Computed values

- Na$_2$SnCd$_2$Te$_4$ [C2/m, no. 12]: DFT-HSE06 formation energy from the elements -0.61 eV/atom
- Li$_5$Pd [P$\bar{6}$2m, no. 189]: DFT-PBEsol formation energy from the elements -0.16 eV/atom
- BaLa2O2 [I4/mmm]: DFT-r2SCAN formation energy from the elements -2.41 eV/atom
- V$_3$S$_3$SeTe$_2$ [Cm, no. 8]: DFT (LDA) (remark: doubtful: it includes the strain energy of another functional's geometry) formation energy from the elements -0.75 eV/atom
- CuAt [F$\bar{4}$3m, no. 216]: SOGGA formation energy from the elements -0.03 eV/atom
- Ba6Se3TeS2 [C2/m]: MACE-MPA-0 (machine-learned potential) formation energy from the elements -2.00 eV/atom
- TiCu$_2$Ga [P6$_3$/mmc, no. 194]: r2SCAN+SOC formation energy from the elements -0.25 eV/atom
- Sc$_2$Si$_3$ [Imm2, no. 44]: r2SCAN-L formation energy from the elements -0.49 eV/atom